Computed values

Calculations on hafnium incorporated on the zirconium sublattice in Al3 Fe1 Si2 Zr3 in P-62m (11.1% Hf doping) with DFT (PBEsol) yield a density of states within about 0.4 eV of the Fermi level of 0.647 states/eV per atom.